Compound	System	Functional	Remark	Result
amorphous SiO2 with 4.1 OH per nm²	reaction O-H* + SiH3(NiPr2) → O-SiH2(NiPr2)* + H2 (first ligand exchange), 1.45 nm² cell	HSE06-D3(BJ)//r²SCAN+rVV10	not checked against measurements; one patch of a glass that a learned potential made	E(pre-reaction complex) − E(surface) − E(gas-phase reactant) -1.17 eV
F-terminated Ge(111) with one F per top-layer Ge atom	etch step (*Ge)3GeF + H2O(g) → (*Ge)3Ge(OH) + HF(g) (H2O replacing F), 1.25 nm² supercell	rev-vdW-DF2//r²SCAN+rVV10	not checked against measurements	E_ads of the reactant prior to reaction (more negative = stronger binding) -0.46 eV; reaction energy ΔE = E(separated products) − E(separated reactants) 0.12 eV; energy of the adsorbed product state with respect to the separated reactants -0.26 eV; desorption energy (E_des) of the gas-phase product 0.38 eV